DFT results

Q: What does PBEsol on r²SCAN geometries give for the (110) APB with an in-plane rigid-body translation in AlSb (F-43m) (after shear displacement parallel to the boundary plane, starting from the ideal structure) (remark: not checked against measurements)?
A: The fault energy is 487 mJ/m².

Q: What does a mean-field microkinetic model on r²SCAN+rVV10//rev-vdW-DF2 (worse than guessing on published processes) give for thermal ALD of Ru on Ru(0001) from Ru(tmm)(CO)3, then N2O (doses: 10 Pa for 2 s then 100 Pa for 10 s, with 5 s purges, tmm: trimethylenemethane) (remark: this model missed its lab check; the model has no sink for the precursor's carbon, so any that stays limits growth; no growth of Ru, with solid C favoured; that may be false, as this functional puts deposition too far uphill)?
A: The net Ru growth per cycle (100 °C) is 0.00 atoms/nm² and the net Ru growth per cycle (200 °C) is 0.00 atoms/nm².